| Compound | Method | Remark | Upper-bound log10 k(p→∞) at 200 °C, with k in s⁻¹ | Upper-bound log10 k(p→∞) at 300 °C, with k in s⁻¹ | Upper-bound log10 k(p→∞) at 400 °C, with k in s⁻¹ |
|---|---|---|---|---|---|
| gas-phase reaction MgCpPh → MgCp + Ph | a collision-limit estimate on ωB97M(2)//PBE0-D3(BJ) | not checked against measurements | -16.2 | -10.3 | -6.1 |